Task: estimate the HISS result for W on Hf's site next to a vacancy of O in monoclinic HfO2 [P21/c] (on the O site with 4 Hf neighbours at a mean 2.20 Å, net spin 2 μB at charge +2 and 1 μB at charge +1, in a metastable form at charge +2) (remark: the host also self-traps holes; such values missed their lab check).
Answer: vertical emission energy for radiative hole capture at charge state +1 2.61 eV and E_abs for hole photoemission to the valence band from q = +2 (vertical) 4.96 eV